First-principles data

[GGA-PBEsol] BeTe (beryllium telluride) in No. 216, on the r2SCAN structure (remark: on the structure from r²SCAN): electronic permittivity = 7.48; vs expt.: electronic permittivity 7 (zinc blende, 298 K, infrared reflection)